Calculated properties

r2SCAN+rVV10 gives a free-standing (0001) film of 6 cation layers cut from wurtzite (P63mc) ZnO (2×2 cell, with 1 × (F⁻ added on the positive face and H⁺ added on the negative face) per 36 Å² cell) (remark: not checked against measurements) a mean cation–anion bond length in cation layer 1 (numbered from the positively polarized face) of 1.949 Å, a mean cation–anion bond length in cation layer 2 (numbered from the positively polarized face) of 1.951 Å, a mean cation–anion bond length in cation layer 3 (numbered from the positively polarized face) of 1.948 Å, a mean cation–anion bond length in cation layer 4 (numbered from the positively polarized face) of 1.948 Å, a mean cation–anion bond length in cation layer 5 (numbered from the positively polarized face) of 1.948 Å and a mean cation–anion bond length in cation layer 6 (numbered from the positively polarized face) of 1.928 Å.

r2SCAN+rVV10 gives an unsupported 2-cation-layer slab model of the rutile (P42/mnm) SnO₂ (110) surface (clean surface) (remark: not checked against measurements) an average bond length d_avg in cation layer 1 from the surface (mean of both sides of the slab) of 2.055 Å.

r2SCAN+rVV10 gives a substrate-free HfO₂ film 8 cation layers thick, cut parallel to the (011) plane of the non-polar Pbcn crystal (3 adsorbed H₂O per face per 38 Å² surface unit cell, indices based on a 4.9 × 5.7 × 5.2 Å unit cell) (remark: not checked against measurements) an average bond length d_avg in cation layer 1 from the surface (mean of both sides of the slab) of 2.075 Å, an average bond length d_avg in cation layer 2 from the surface (mean of both sides of the slab) of 2.080 Å, an average bond length d_avg in cation layer 3 from the surface (mean of both sides of the slab) of 2.082 Å and an average bond length d_avg in cation layer 4 from the surface (mean of both sides of the slab) of 2.081 Å.

r2SCAN+rVV10 predicts that a freestanding (100)-oriented film of TiO₂ in the α-PbO₂ structure (Pbcn, 6 cation layers thick) (1 adsorbed H₂O per face per 27 Å² surface unit cell, indices based on a 4.5 × 5.5 × 4.9 Å unit cell) (remark: not checked against measurements) has an average bond length d_avg in cation layer 1 from the surface (mean of both sides of the slab) of 1.896 Å, an average bond length d_avg in cation layer 2 from the surface (mean of both sides of the slab) of 1.940 Å and an average bond length d_avg in cation layer 3 from the surface (mean of both sides of the slab) of 1.943 Å.

r2SCAN+rVV10 gives a β-Ga₂O₃(010) slab in vacuum (10 cation layers, bulk space group C2/m) (orientation given for a 12.2 × 3.0 × 5.8 Å bulk cell, 2 × 2 nitrogen atoms replacing 2 × 3 oxygen atoms per 69 Å² cell on each face) (remark: not checked against measurements; it may have no barrier to the lower form; only metastable) an average bond distance in metal layer 1 counting from the face with the higher vacuum energy of 1.873 Å, an average bond distance in metal layer 2 counting from the face with the higher vacuum energy of 1.926 Å, an average bond distance in metal layer 3 counting from the face with the higher vacuum energy of 1.895 Å, an average bond distance in metal layer 4 counting from the face with the higher vacuum energy of 1.924 Å, an average bond distance in metal layer 5 counting from the face with the higher vacuum energy of 1.928 Å and an average bond distance in metal layer 6 counting from the face with the higher vacuum energy of 1.928 Å.

r2SCAN+rVV10 predicts that a vacuum-separated ZrO₂ (211) slab containing 5 cation planes and constructed from the antipolar orthorhombic structure (space group Pbca) (clean surfaces, biaxial strain ε = -3%, indices of the 10.1 × 5.3 × 5.1 Å bulk cell) (remark: not checked against measurements) has an average bond length d_avg in cation layer 1 from the surface (mean of both sides of the slab) of 2.107 Å, an average bond length d_avg in cation layer 2 from the surface (mean of both sides of the slab) of 2.134 Å and an average bond length d_avg in cation layer 3 from the surface (mean of both sides of the slab) of 2.126 Å.

r2SCAN+rVV10 gives an unsupported 10-cation-layer slab model of the rutile (P42/mnm) GeO₂ (001) surface (2×2 supercell, 4 H₂O adsorbed on each surface per 78 Å² cell) (remark: not checked against measurements) an average bond length d_avg in cation layer 1 from the surface (mean of both sides of the slab) of 1.827 Å, an average bond length d_avg in cation layer 2 from the surface (mean of both sides of the slab) of 1.885 Å, an average bond length d_avg in cation layer 3 from the surface (mean of both sides of the slab) of 1.888 Å, an average bond length d_avg in cation layer 4 from the surface (mean of both sides of the slab) of 1.888 Å and an average bond length d_avg in cation layer 5 from the surface (mean of both sides of the slab) of 1.887 Å.

r2SCAN+rVV10 gives a t-Hf₀.₅Zr₀.₅O₂ (001) slab in vacuum (P42/nmc, 8 cation layers) (Miller indices referred to a 3.6 × 3.6 × 5.2 Å cell, alternating Hf and Zr planes, 2 H₂O adsorbed per 26 Å² cell on each surface) (remark: not checked against measurements; it may have no barrier to the lower form; sensitive to the arrangement of H; only metastable) an average bond distance in metal layer 1 counting from the face with the higher vacuum energy of 2.186 Å, an average bond distance in metal layer 2 counting from the face with the higher vacuum energy of 2.142 Å, an average bond distance in metal layer 3 counting from the face with the higher vacuum energy of 2.171 Å, an average bond distance in metal layer 4 counting from the face with the higher vacuum energy of 2.160 Å, an average bond distance in metal layer 5 counting from the face with the higher vacuum energy of 2.156 Å and an average bond distance in metal layer 6 counting from the face with the higher vacuum energy of 2.152 Å.